compound & space group & system & functional & remark & VBM depth below vacuum [eV] \\
\hline
(100) t-zirconia surface & - & 5.4 Å thick film & DFT (PBEsol) & - & 4.99 \\
(11-20) rhombohedral AlGaO$_3$ surface & #148 & 4.9 Å thick film & DFT (PBE) & - & 6.75 \\
(010) orthorhombic As$_2$Ga$_3$Sb surface & #44 & 12.3 Å thick film & DFT (PBEsol) & - & 4.60 \\
trigonal GaInSSe & #156 & ultrathin sheet, 4-layer stack & HSE06@PBE & doubtful & 6.07 \\